Computed values

When Al4PdRu3 (Pmmm) is calculated with r2SCAN, the N(E) within ~0.4 eV of EF is 0.468 states/eV per atom.
We ran PBEsol+D3 on a 2D sheet of SnZnO3 (R3m) (3 monolayers) (remark: doubtful) and found that its E_vac − EF is 5.4 eV.